At the harmonic transition-state theory on optB88-vdW//rev-vdW-DF2 level, the reaction NiCp(NO)* → Ni(Cp)* + NO* on Ni/Si-terminated NiSi(111) precovered with 7.8 Ni per nm² (A = 1.16 nm²) (remark: the same calculation in rev-vdW-DF2 missed its lab check on clean surfaces' barriers; may be too fast, as any rise to the separated fragments isn't counted) shows a log10 k_fwd (s⁻¹) at 200 °C of 8.3, a log10 k_fwd (s⁻¹) at 300 °C of 9.1, a log10 k_fwd (s⁻¹) at 400 °C of 9.6 and a log10 of the reactive sticking coefficient at 300 °C of 0.0.
At the harmonic transition-state theory on r²SCAN+rVV10//rev-vdW-DF2 level, Mo((CH3)3CN)2Cl2* → Mo((CH3)3CN)2Cl* + Cl* on Mo(110) with 24.0 B nm⁻² preadsorbed (A = 1.75 nm²) (remark: the same calculation in rev-vdW-DF2 missed its lab check on clean surfaces' barriers; an adsorbed state may be short-lived; the barrier may be far too high, as the path may not begin at the reactant's lowest pose; the search may have missed a lower arrangement of the layer; no saddle was found on the path; may be too fast, as any rise to the separated fragments isn't counted) shows a log10 k_fwd (s⁻¹) at 200 °C of 3.9, a log10 k_fwd (s⁻¹) at 300 °C of 5.9 and a log10 k_fwd (s⁻¹) at 400 °C of 7.4.
At the harmonic transition-state theory on r²SCAN+rVV10//rev-vdW-DF2 level, CH3OH* → CH3O* + H* on EtCp-precovered Rh(211) (1.7 EtCp/nm²) (A = 1.78 nm²) (remark: the same calculation in rev-vdW-DF2 missed its lab check on clean surfaces' barriers; the slab's lower magnetic state isn't used) shows a log10 k_fwd (s⁻¹) at 200 °C of 8.6, a log10 k_fwd (s⁻¹) at 300 °C of 9.3, a log10 k_fwd (s⁻¹) at 400 °C of 9.9 and a log10 of the site-normalized backward rate constant in s⁻¹ at unit coverages, 300 °C of 3.8.
At the harmonic transition-state theory on rev-vdW-DF2 level, the elementary step Ir(CH2CHCHCH2)* + * → Ir* + CH2CHCHCH2* on Ir(100) (remark: this method missed its lab check on barriers) shows a log10 k_fwd (s⁻¹) at 200 °C of 3.2, a log10 k_fwd (s⁻¹) at 300 °C of 4.9, a log10 k_fwd (s⁻¹) at 400 °C of 6.1 and a log10 of the site-normalized backward rate constant in s⁻¹ at unit coverages, 300 °C of 4.5.
According to harmonic transition-state theory on rev-vdW-DF2, the reaction Al(C2H5)3I* → Al(C2H5)3* + I* on Al/Cu-terminated η2-CuAl(001) (axes b < c < a) (remark: this method missed its lab check on barriers; only an estimate, as no saddle converged) has a log10 k_fwd (s⁻¹) at 200 °C of 7.9, a log10 k_fwd (s⁻¹) at 300 °C of 8.9, a log10 k_fwd (s⁻¹) at 400 °C of 9.5 and a log10 of the site-normalized backward rate constant in s⁻¹ at unit coverages, 300 °C of 5.7.
According to harmonic transition-state theory on RPBE//rev-vdW-DF2, the reaction Ru(acac)2(CO)2* → Ru(acac)2(CO)* + CO* on Ru(10-15) precovered with 1.2 acac per nm² (1.69 nm² cell, acac: acetylacetonate) (remark: may be too fast, as any rise to the separated fragments isn't counted; the reactant is unbound in this method, so this means little) has a log10 k_fwd (s⁻¹) at 200 °C of 13.0, a log10 k_fwd (s⁻¹) at 300 °C of 13.1 and a log10 k_fwd (s⁻¹) at 400 °C of 13.1.
According to harmonic transition-state theory on RPBE//rev-vdW-DF2, the SiH3N(CH3)2* → SiH2N(CH3)2* + H* step on CsCl-type RuSi(110) with Ru/Si termination and a N(CH3)2 precoverage of 4.1 nm⁻² (A = 0.97 nm²) (remark: the surface itself rearranges; the layer rearranges into a higher form than its reference, and a lower one may exist; a pose with a barely broken bond is lower; an adsorbed state may be short-lived; an earlier saddle may be higher; may be too fast, as any rise to the separated fragments isn't counted; the reactant is unbound in this method, so this means little) has a log10 k_fwd (s⁻¹) at 200 °C of 13.0, a log10 k_fwd (s⁻¹) at 300 °C of 13.1 and a log10 k_fwd (s⁻¹) at 400 °C of 13.1.
According to harmonic transition-state theory on r²SCAN+rVV10//rev-vdW-DF2, the reaction Ni(tmeda)Cl2* → Ni(CH3N(CH2)CH2CH2N(CH3)CH3)Cl2* + H* on Al-terminated NiAl(100) (tmeda: tetramethylethylenediamine) (remark: the same calculation in rev-vdW-DF2 missed its lab check on barriers; the program warned about an electronic state; may be bound too weakly, as this method favours another spin; the barrier may be far too high, as the path may not begin at the reactant's lowest pose; it probably has a faster way to split) has a log10 k_fwd (s⁻¹) at 200 °C of -0.1, a log10 k_fwd (s⁻¹) at 300 °C of 2.5, a log10 k_fwd (s⁻¹) at 400 °C of 4.3, a log10 of the site-normalized backward rate constant in s⁻¹ at unit coverages, 300 °C of -6.5 and a log10 of the reactive sticking coefficient at 300 °C of 0.0.
According to harmonic transition-state theory on r²SCAN+rVV10//rev-vdW-DF2, the reaction Ni(CH2CHCH2)(Cp)* → Ni(Cp)* + CH2CHCH2* on Si-terminated NiSi2(111) precovered with 5.2 I per nm² (1.15 nm² cell) (remark: the same calculation in rev-vdW-DF2 missed its lab check on clean surfaces' barriers; may be too fast, as any rise to the separated fragments isn't counted) has a log10 k_fwd (s⁻¹) at 200 °C of 9.2, a log10 k_fwd (s⁻¹) at 300 °C of 10.0 and a log10 k_fwd (s⁻¹) at 400 °C of 10.5.
At the harmonic transition-state theory on RPBE//rev-vdW-DF2 level, the reaction Ru(acac)2(CO)2* → Ru(acac)(CO)2* + acac* on Al-terminated RuAl(100) precovered with 22.3 Ru per nm² (1.61 nm² cell, acac: acetylacetonate) (remark: the program warned about an electronic state; the search may have missed a lower arrangement of the layer; DFT didn't follow the whole path; may be too fast, as any rise to the separated fragments isn't counted) shows a log10 k_fwd (s⁻¹) at 200 °C of 7.7, a log10 k_fwd (s⁻¹) at 300 °C of 8.6, a log10 k_fwd (s⁻¹) at 400 °C of 9.2 and a log10 of the reactive sticking coefficient at 300 °C of 0.0.
According to harmonic transition-state theory on RPBE//rev-vdW-DF2, the reaction SiH3CH3* → SiH2CH3* + H* on Si-terminated NbSi2(10-12) precovered with 13.7 Si per nm² (1.53 nm² cell) (remark: the layer has a lower arrangement that the search missed; the reactant is unbound in this method, so this means little) has a log10 k_fwd (s⁻¹) at 200 °C of 3.0, a log10 k_fwd (s⁻¹) at 300 °C of 4.4 and a log10 k_fwd (s⁻¹) at 400 °C of 5.5.
At the harmonic transition-state theory on r²SCAN+rVV10//rev-vdW-DF2 level, SiHCH3(ads) → SiCH3(ads) + H(ads) on Si-terminated Mo5Si3(110) (remark: the same calculation in rev-vdW-DF2 missed its lab check on barriers) shows a log10 k_fwd (s⁻¹) at 200 °C of 10.5, a log10 k_fwd (s⁻¹) at 300 °C of 10.9, a log10 k_fwd (s⁻¹) at 400 °C of 11.2 and a log10 of the site-normalized backward rate constant in s⁻¹ at unit coverages, 300 °C of 7.6.
At the harmonic transition-state theory on r²SCAN+rVV10//rev-vdW-DF2 level, SiBr2CH3* → CH3* + SiBr2* on the Si-terminated ZrSi2(021) surface (c < a < b) (remark: the same calculation in rev-vdW-DF2 missed its lab check on barriers) shows a log10 k_fwd (s⁻¹) at 200 °C of -4.4, a log10 k_fwd (s⁻¹) at 300 °C of -1.4, a log10 k_fwd (s⁻¹) at 400 °C of 0.6 and a log10 of the site-normalized backward rate constant in s⁻¹ at unit coverages, 300 °C of -4.7.
According to harmonic transition-state theory on optB88-vdW//rev-vdW-DF2, the reaction Ti(CH3)2Cp2* + H* → Ti(CH3)Cp2* + CH4* on Si-terminated TiSi(210) (axes b < c < a) (remark: the same calculation in rev-vdW-DF2 missed its lab check on barriers) has a log10 of the site-normalized forward rate constant in s⁻¹ at unit coverages, 200 °C of 2.6, a log10 of the site-normalized forward rate constant in s⁻¹ at unit coverages, 300 °C of 4.5, a log10 of the site-normalized forward rate constant in s⁻¹ at unit coverages, 400 °C of 5.9 and a log10 of the site-normalized backward rate constant in s⁻¹ at unit coverages, 300 °C of -3.1.
At the harmonic transition-state theory on rev-vdW-DF2 level, Hf(CH3O) + H → Hf + CH3OH, all adsorbed, on Si-terminated HfSi(210) (axes b < c < a) (remark: this method missed its lab check on barriers; the saddle is only one stage's, and another may be higher; the barrier may be too low, as DFT didn't follow the whole path; DFT didn't follow the whole path) shows a log10 of the site-normalized forward rate constant in s⁻¹ at unit coverages, 200 °C of -12.5, a log10 of the site-normalized forward rate constant in s⁻¹ at unit coverages, 300 °C of -7.9, a log10 of the site-normalized forward rate constant in s⁻¹ at unit coverages, 400 °C of -4.7 and a log10 of the site-normalized backward rate constant in s⁻¹ at unit coverages, 300 °C of 6.8.
At the harmonic transition-state theory on rev-vdW-DF2 level, scission of Al(C2H5)3Br* into Al(C2H5)2Br* and C2H5* on Al-terminated ZrAl3 (110) in the D0₂₃ (ZrAl3-type) structure (remark: this method missed its lab check on barriers) shows a log10 k_fwd (s⁻¹) at 200 °C of 9.1, a log10 k_fwd (s⁻¹) at 300 °C of 9.7, a log10 k_fwd (s⁻¹) at 400 °C of 10.2 and a log10 of the site-normalized backward rate constant in s⁻¹ at unit coverages, 300 °C of 3.6.
At the harmonic transition-state theory on r²SCAN+rVV10//rev-vdW-DF2 level, Al–Cl bond cleavage in Al(CH3CH(CH2)CH3)Cl* to give Al(CH3CH(CH2)CH3)* and Cl* on Al-terminated Ni2Al3(10-11) (remark: the same calculation in rev-vdW-DF2 missed its lab check on barriers) shows a log10 k_fwd (s⁻¹) at 200 °C of 11.7, a log10 k_fwd (s⁻¹) at 300 °C of 11.8, a log10 k_fwd (s⁻¹) at 400 °C of 11.9 and a log10 of the site-normalized backward rate constant in s⁻¹ at unit coverages, 300 °C of 7.6.
According to harmonic transition-state theory on r²SCAN+rVV10//rev-vdW-DF2, loss of SiH3 from adsorbed Si3H8, giving SiH3SiH2* and SiH3*, on Si-terminated Mo3Si(110) already carrying 3.7 PF3 per nm² (A = 1.35 nm²) (remark: the same calculation in rev-vdW-DF2 missed its lab check on clean surfaces' barriers; the layer rearranges into a higher form than its reference, and a lower one may exist) has a log10 k_fwd (s⁻¹) at 200 °C of 2.3, a log10 k_fwd (s⁻¹) at 300 °C of 4.1, a log10 k_fwd (s⁻¹) at 400 °C of 5.4, a log10 of the site-normalized backward rate constant in s⁻¹ at unit coverages, 300 °C of -2.2 and a log10 of the reactive sticking probability at 300 °C, assuming no blocking by the layer of -2.2.
At the harmonic transition-state theory on rev-vdW-DF2 level, the reaction CHCCC* → CCCC* + H* on Sc/Si-terminated ScSi(010) (axes c < a < b) (remark: this method missed its lab check on barriers) shows a log10 k_fwd (s⁻¹) at 200 °C of 1.6, a log10 k_fwd (s⁻¹) at 300 °C of 3.6, a log10 k_fwd (s⁻¹) at 400 °C of 5.0 and a log10 of the site-normalized backward rate constant in s⁻¹ at unit coverages, 300 °C of 3.4.
According to harmonic transition-state theory on optB88-vdW//rev-vdW-DF2, SiH2I2(ads) → SiHI2(ads) + H(ads) on Si-terminated CoSi2(111), iPr-dad-precovered at 0.7 nm⁻² (1.49 nm² cell, iPr-dad: 1,4-diisopropyl-1,4-diazabutadiene) (remark: the same calculation in rev-vdW-DF2 missed its lab check on clean surfaces' barriers; the saddle is mainly another motion than the bond's breaking) has a log10 k_fwd (s⁻¹) at 200 °C of 8.1, a log10 k_fwd (s⁻¹) at 300 °C of 8.8, a log10 k_fwd (s⁻¹) at 400 °C of 9.3, a log10 of the site-normalized backward rate constant in s⁻¹ at unit coverages, 300 °C of -0.8 and a log10 of the reactive sticking probability at 300 °C, assuming no blocking by the layer of -1.3.
At the harmonic transition-state theory on RPBE//rev-vdW-DF2 level, the reaction COH* → CO* + H* on Si/Ti-terminated Ti5Si3(0001) (remark: the program warned about an electronic state) shows a log10 k_fwd (s⁻¹) at 200 °C of 12.0, a log10 k_fwd (s⁻¹) at 300 °C of 12.2, a log10 k_fwd (s⁻¹) at 400 °C of 12.4 and a log10 of the site-normalized backward rate constant in s⁻¹ at unit coverages, 300 °C of -5.1.
According to harmonic transition-state theory on rev-vdW-DF2, the reaction SiH2Cl2* → SiHCl2* + H* on Co/Si-terminated CoSi(100) precovered with 0.6 iPr-dad per nm² (1.56 nm² cell, iPr-dad: 1,4-diisopropyl-1,4-diazabutadiene) (remark: this method missed its lab check on clean surfaces' barriers; an adsorbed state may be short-lived) has a log10 k_fwd (s⁻¹) at 200 °C of 10.6, a log10 k_fwd (s⁻¹) at 300 °C of 11.1 and a log10 k_fwd (s⁻¹) at 400 °C of 11.4.
According to harmonic transition-state theory on optB88-vdW//rev-vdW-DF2, the surface reaction CH3NCH_ads → CH2NCH_ads + H_ads on single-crystal Pt(111) (remark: the same calculation in rev-vdW-DF2 missed its lab check on barriers) has a log10 k_fwd (s⁻¹) at 200 °C of 3.9, a log10 k_fwd (s⁻¹) at 300 °C of 5.3, a log10 k_fwd (s⁻¹) at 400 °C of 6.4 and a log10 of the site-normalized backward rate constant in s⁻¹ at unit coverages, 300 °C of 7.7.
At the harmonic transition-state theory on RPBE//rev-vdW-DF2 level, the reaction SiBrI* → SiBr* + I* on Si/Ti-terminated C54-TiSi2(131) (axes a < b < c) (remark: a bond is so stretched that an adsorbate may be little more than its pieces; the saddle has no imaginary mode on a rigid slab; further bonds break past the saddle) shows a log10 k_fwd (s⁻¹) at 200 °C of 9.7, a log10 k_fwd (s⁻¹) at 300 °C of 10.4 and a log10 k_fwd (s⁻¹) at 400 °C of 10.9.
At the harmonic transition-state theory on rev-vdW-DF2 level, H transfer to the surface (SiH2I2* → SiHI2* + H*) on the Si-terminated (112) slab of tetragonal MoSi2 with a preadsorbed Br layer of 6.5 atoms nm⁻² (A = 1.24 nm²) (remark: this method missed its lab check on clean surfaces' barriers; the surface itself rearranges; the layer has a lower arrangement that the search missed; the layer rearranges into a higher form than its reference, and a lower one may exist) shows a log10 k_fwd (s⁻¹) at 200 °C of -3.0, a log10 k_fwd (s⁻¹) at 300 °C of -0.2 and a log10 k_fwd (s⁻¹) at 400 °C of 1.7.